Calculated properties

Formula; Space group; Case; Theory; Remark; Result
MoCl4 adsorbed on Mo(321) precovered with 7.2 CO per nm²; -; 1.11 nm² cell; RPBE//rev-vdW-DF2; "the same calculation in rev-vdW-DF2 missed its lab check on clean surfaces; the layer rearranges into a higher form than its reference, and a lower one may exist; an adsorbed state may be short-lived; it may split as it lands"; adsorption energy relative to that on the clean surface (positive = destabilized) 2.69 eV
amorphous In-Ga-Zn-O (In:Ga:Zn = 2:1:2); -; "Ga atom (bonded to 4 O; 3.44 Å from the defect) at interstitial H (charge -1; as H on metal; nearest metals Zn at 1.7 Å, Zn at 1.8 Å, In at 3.0 Å, Ga at 3.0 Å and In at 3.2 Å)"; LAK on r2SCAN geometries; "such values missed their lab check; a learned potential made the glass; usually not the lowest form at this charge"; ⁷¹Ga quadrupolar coupling constant C_Q 9.7 MHz
GeSe2 in the amorphous state; -; reaction Se-Se + H2 → Se-H + H-Se of one molecule with one Se-Se bond, at one 2.35 Å bond picked as typical, with the attacked Se bonded to 1 Se and 1 Ge, and the leaving Se to 1 Se and 1 Ge at an angle of 94° to the bond, before the molecule comes; r2SCAN+rVV10; a learned potential made the glass; "Bader charge on Se at the site of attack -0.22 e; Bader effective charge of the departing Se atom -0.22 e"
adsorbed Ni atom on suspended monolayer WS2 (2H phase) under 2% biaxial compression; -; -; dielectric-dependent range-separated hybrid r2SCAN; a charge is only barely stable; "ground-state charge for electron chemical potential at midgap 0.00 e; most positive stable charge state 1 e; most negative stable charge state -1 e"
amorphous In-Ga-Zn oxide (In:Ga:Zn = 3:2:1); -; "Ga atom (bonded to 4 O; 2.61 Å from the defect) at an O vacancy (charge 0; the missing O was bonded to 2 In and 1 Ga; nearest metals In at 1.7 Å, In at 1.9 Å, Ga at 2.6 Å, Ga at 3.1 Å and Ga at 3.4 Å)"; r²SCAN; "such values missed their lab check; a learned potential made the glass"; "⁷¹Ga quadrupolar coupling constant C_Q 22.6 MHz; electric field gradient asymmetry parameter 0.57"
acid-promoted hydrolysis of the Nb–N linkage in NbO(OH)2-NHNbO(OH)2, a molecular model of surface-oxidised niobium nitride, by H3O⁺ in the aqueous phase; -; reactants plus 3 explicit H2O, etchant conc. 1 M, hydrolysis route; ωB97M-V/SMD//B3LYP-D4; "this method missed its lab check; the change with temperature is unreliable; the metal has fewer neighbors than in many solids, so may react far more easily than its film; the metal may hold too few waters; ωB97M-V's barriers on metals are below measured ones; forms with a further bridge, which can be much lower, were left out"; "largest free energy barrier at 80 °C measured from the reactants or any preceding minimum 23.3 kJ mol⁻¹; base-10 logarithm of the per-bond Eyring rate in s⁻¹ at 80 °C and an etchant concentration of 1 mol L⁻¹ 9.4; largest free energy barrier at 160 °C measured from the reactants or any preceding minimum 22.0 kJ mol⁻¹; base-10 logarithm of the per-bond Eyring rate in s⁻¹ at 160 °C and an etchant concentration of 1 mol L⁻¹ 10.3"
MgO; -; substitutional Re impurity at the Mg site (ReMg), q = +2, S = 3/2, without phonon–carrier scattering, n_def = 1×10²⁰ cm⁻³; PBEsol (partly with r2SCAN force constants) + T-matrix and Boltzmann transport; "the same calculation in r2SCAN missed its lab check on dopants that give free carriers; leaves out scattering by the defect's spin or reorientation"; lattice thermal conductivity κL at 300 K in the mass-only approximation for defect scattering 42.1 W m⁻¹ K⁻¹
amorphous Al2O3 with 7.2 F per nm²; -; ligand transfer F* + SiBr4 → Br* + SiFBr3, which hands Br to a top Al atom (originally bonded to 2 O and 2 F), 1.11 nm² cell; rev-vdW-DF2//r2SCAN+rVV10; "not checked against measurements; one patch of a glass that a learned potential made; the surface is metastable, as it has a lower form"; "adsorption energy before reaction (negative if bound) -0.56 eV; energy change of reaction, separated reactants to products after desorption -0.22 eV; reaction energy before product desorption, relative to the separated reactants -0.54 eV; desorption energy of the volatile product 0.32 eV"
slab model of the tetragonal HfO2 (101) surface (P42/nmc, free-standing, 6 cation layers); -; indexed on a 3.6 × 3.6 × 5.2 Å cell, with 2 H2O taken up on each face, doped with 1 Si for Hf per 45 Å² cell, dopants in the outermost cation layer at the face with the lower vacuum level before doping; PBEsol on r2SCAN+rVV10 geometries; "not checked against measurements; includes the doped film's leaving its phase; sensitive to the arrangement of H"; ΔE_vac(doped) − ΔE_vac(undoped), both taken as the originally higher-E_vac face minus the originally lower one 1.50 eV
V2AlC; P63/mmc, #194; vacancy-assisted Sc migration, substitutional on the Al site, paired with V_Al; r²SCAN; -; "Sc magnetic moment at the saddle point 0 Bohr magnetons; V_rel (saddle point) 7.6 Å3; minimum Sc-V distance at the transition state 2.72 angstrom; minimum Sc-Al distance at the transition state 2.85 angstrom"
zinc- and germanium-codoped wurtzite AlN, with 8.33% and 8.33% of cation sites occupied, respectively; -; fully relaxed, one Al40Zn4Ge4N48 SQS, lowest unconstrained polarization switching pathway found for 48 f.u.; r2SCAN+rVV10; not checked against measurements; energy barrier for polarization reversal 94.0 meV per formula unit
BiSbTe3; P2/m, #10; interstitial Cr atom (Cr(i)), ordered phase of the alloy; HSE06; -; "closest chromium–tellurium distance, charge state +3 2.79 angstrom; closest chromium–tellurium distance, charge state +2 2.85 angstrom; closest chromium–tellurium distance, charge state +1 2.91 angstrom"
bare β-Mo2N(001); -; ordered monolayer of the carboxylic acid C13H26O2 (R-COOH → RCOO* + ½ H2, R = dodecyl); r2SCAN+rVV10 on rev-vdW-DF2 geometries; "not checked against measurements; r2SCAN+rVV10's magnetism here may be an artefact; the uncoated surface has a lower, rebuilt form; a small difference, which magnifies errors"; ΔE per added molecule (3.69 → 5.54 molecules/nm², ΔE < 0 favorable) -3.8 eV
the reaction Al(CH3)Cl* → Al(CH3)* + Cl* on Rh(100); -; -; r2SCAN+rVV10//rev-vdW-DF2; "the same calculation in rev-vdW-DF2 missed its lab check; the path may rise further; only an estimate, as no saddle converged"; transition-state energy relative to the adsorbed reactant 0.36 eV
the reaction Si2H6* → 2 SiH3* on Co/Si-terminated CoSi(100) precovered with 2.6 acac per nm²; -; 1.56 nm² cell, acac: acetylacetonate; optB88-vdW//rev-vdW-DF2; "not checked against measurements; the surface itself rearranges; the layer rearranges into a higher form than its reference, and a lower one may exist; it may split as it lands"; ΔEr (each adsorbed species calculated separately) -0.02 eV
wurtzite CdS (P63mc) with Al on 6.25% of the Cd sites (1.2×10²¹ cm⁻³); -; periodic array of neutral dopants, at the undoped r2SCAN+rVV10 lattice, no spin-orbit coupling; r²SCAN; not checked against measurements; penetration of the Fermi level into the conduction band of the impurity-free host with as many electrons in a uniform positive background 1.357 eV
cubic Sc2O3; Ia-3, #206; interstitial H atom (H(i)), spin-polarized, total moment 0 μB at charge state +1 and 1 μB at charge state 0; HSE06; one charge is never the lowest (negative U); "configuration coordinate displacement ΔQ for the +1/0 transition 2.86 amu^½ Å; largest single-atom relaxation between charge states +1 and 0 1.83 angstrom"
the reaction AlH3(N(CH3)3)* → AlH2(N(CH3)3)* + H* on Al-terminated RuAl(100) precovered with 1.9 dmbd per nm²; -; 1.61 nm² cell, dmbd: 2,3-dimethylbutadiene; RPBE//rev-vdW-DF2; the clean surface's cell may differ in width; transition-state destabilisation relative to the clean surface, both energies referenced to the gas (positive = less stable) 0.61 eV
amorphous In-Ga-Zn-O (In:Ga:Zn = 2:3:1); -; "O atom (bonded to 1 In and 2 Ga; 3.30 Å from the defect) at interstitial H (charge -1; as H on metal; nearest metals Ga at 1.5 Å, Ga at 2.4 Å, Ga at 2.8 Å, Ga at 3.1 Å and Ga at 3.3 Å)"; r²SCAN; "not checked against measurements; a learned potential made the glass; usually not the lowest form at this charge; includes a lasting rearrangement of the glass; without the cell's charged background, about 0.2 eV higher per unit of positive charge; with the core hole its sign may differ"; "O 1s binding energy shift in the initial-state approximation, relative to the O mean in the pristine film 0.11 eV; change in the atom's initial-state O 1s binding energy on introducing the defect 0.13 eV"
P21/c monoclinic phase of HfO2 with Sc dopants on 12.5% of cation sites and W co-dopants on 6.25%; -; stress-free, Hf26Sc4W2O64 SQS supercell, one configuration; r2SCAN+rVV10; -; "monoclinic β angle 99.2 deg; cell volume normalized per cation site 33.90 Å3"
4H-SiC; -; vacancy on the C sublattice neighboring a substitutional B impurity at the C site (VC–BC), both defects at cubic (k) sites of the C sublattice, net magnetic moment 0 μB when the charge is +1 and 1 μB when it is 0; r²SCAN; such barriers missed their lab check, and real ones can be far lower; "Marcus barrier for electron capture in charge state +1 0.13 eV; Eb,p (classical, CC diagram, q = 0 before capture) 0.51 eV; non-radiative hole-capture barrier by Marcus theory, starting from charge state 0 0.40 eV"
amorphous In-Ga-Zn oxide (In:Ga:Zn = 5:1:6); -; "O atom (neighbours Zn at 1.92 Å (which has 4 O), Zn at 1.96 Å (4 O), Zn at 2.01 Å (4 O), Ga at 2.10 Å (3 O); 3.09 Å from the defect) at an O vacancy holding one H (charge -1; as H on metal; the missing O was bonded to 2 In and 1 Ga; nearest metals Ga at 1.6 Å, In at 1.7 Å, In at 2.4 Å, Zn at 3.3 Å and Zn at 3.7 Å)"; HSE06 ΔSCF on r2SCAN geometries; "not checked against measurements; a learned potential made the glass; it may ionize in a larger cell; metals trap two of the electrons, and in HSE06 such forms are almost never as stable as charge +1; without the cell's charged background, about 0.2 eV higher per unit of positive charge"; O 1s XPS binding energy shift vs. the mean over O atoms in the defect-free film 0.11 eV
gaseous MoH5; -; name: molybdenum pentahydride; binary-encounter-Bethe (BEB) theory on Hartree-Fock orbitals with an ωB97M-V threshold; not checked against measurements; Maxwellian-averaged ionization rate coefficient at an electron temperature of 2 eV 2e-16 m³/s
shorted FeCAP made of (001)-oriented Pca21 Hf0.5Zr0.5O2 and Mo(110) electrodes; -; 8 cation planes thick, ordered alloy, bcc Mo strained to fit the film, abrupt single-domain model, polarization counted from cubic fluorite, polarized from bottom to top, one added H atom between cation planes 5 and 6 from the bottom, one per 79 Å², neutral cell, planes counted from the interface the polarization points away from; r2SCAN+rVV10; not checked against measurements; "polar cation–anion offset (out of plane, cation plane no. 2) 0.25 angstrom; polar cation–anion offset (out of plane, cation plane no. 3) 0.26 angstrom; polar cation–anion offset (out of plane, cation plane no. 4) 0.26 angstrom; polar cation–anion offset (out of plane, cation plane no. 5) 0.29 angstrom; polar cation–anion offset (out of plane, cation plane no. 6) 0.35 angstrom; polar cation–anion offset (out of plane, cation plane no. 7) 0.34 angstrom"